amorphous InGaZnO4 surface with 6.9 OH groups per nm², band of the Si-H stretch of SiH3 bonded to O (the highest in wavenumber of 3 such; one mode per cell) at the reacting site before the step O-SiH3* + H2O → O-SiH2(OH)* + H2 (earlier: SiH3(NiPr2) binds at O-H and loses NiPr2 as HNiPr2), 1.2 nm² surface cell; r2SCAN+rVV10 (remark: one small patch, and a learned potential made the glass); average bond length for the stretching mode 1.480 Å; bond-projected interatomic force constant in Cartesian coordinates 16.8 eV/Å²
hydroxylated α-Al2O3(0001) with a bridging OH density of 15.3 nm⁻², band of the antisymmetric C-H stretch of CH3 bonded to Si (the higher in wavenumber of 2 such; 2 modes per cell) at the reacting site after the step O-H* + O-SiMe2(NMe2)* → (O)2SiMe2* + HNMe2 (earlier: SiMe2(NMe2)2 binds at O-H and loses NMe2 as HNMe2), 1.4 nm² surface cell; PBEsol (remark: the product may have lower forms); average bond length for the stretching mode 1.099 Å
β-Si3N4(0001) with 6.0 NH2 and 6.0 NH per nm², band of the N-H stretch of hydrogen-bonded NH2 bonded to Si (one mode per cell) at the reacting site before the step N-HfCl(NH2)2* + NH3 → N-Hf(NH2)3* + HCl (earlier: HfCl4 binds at N-H and loses Cl as HCl, then NH3 replaces the grafted group's Cl with NH2, releasing HCl (twice)), 1.5 nm² cell; PBEsol; average bond length for the stretching mode 1.046 Å
α-cristobalite SiO2(101) surface with 4.9 single silanol groups per nm², band of the Ga-O stretch of OH bonded to Ga (one mode per cell) at the reacting site after the step Ga-O-H* + HfCl4 → Ga-O-HfCl3* + HCl (earlier: GaMe3 binds at O-H and loses Me as CH4, then H2O replaces the grafted group's Me with OH, releasing CH4 (twice)), 1.6 nm² surface cell; r2SCAN+rVV10 (remark: the product may have lower forms); average bond length for the stretching mode 1.794 Å; bond-projected interatomic force constant in Cartesian coordinates 19.2 eV/Å²
bare Si(100), with buckled dimers (p(2×2)), band of the antisymmetric Si-C stretch of CH3 bonded to Si (mixed with the rock of CH3 bonded to Si; the higher in wavenumber of 2 such; one mode per cell) at the reacting site after the step SiMe3Cl → SiMe3* + Cl*, 1.2 nm² cell; PBEsol (remark: the product may have lower forms); average bond length for the stretching mode 1.874 Å
hydroxylated m-HfO2(001) with 7.6 bridging OH/nm², band of the O-H stretch of OH bonded to two Hf (2 modes per cell) at the reacting site after the step O-H* + O-HfCl3* → (O)2HfCl2* + HCl (earlier: HfCl4 binds at O-H and loses Cl as HCl; one surface proton had also moved), 1.1 nm² surface cell; r2SCAN+rVV10 (remark: the product may have lower forms); average bond length for the stretching mode 0.960 Å; bond-projected interatomic force constant in Cartesian coordinates 49.7 eV/Å²
otherwise Cl-terminated Ge(001)-2×1, band of the Ge-Si stretch of SiH3 bonded to Ge (one mode per cell) at the reacting site after the step SiH4(g) → SiH3* + H* (at the two atoms of one dimer (bare Ge and bare Ge)), 2.6 nm² surface cell; PBEsol (remark: the product may have lower forms); average bond length for the stretching mode 2.400 Å
pristine Ru(0001), band of the symmetric Ru-C stretch of CH3 bonded to three Ru (one mode per cell) at the reacting site after the step NMe2* → NMe* + CH3* (earlier: NMe2 is adsorbed alone), 1.0 nm² surface cell; PBEsol (remark: the product may have lower forms); average bond length for the stretching mode 2.240 Å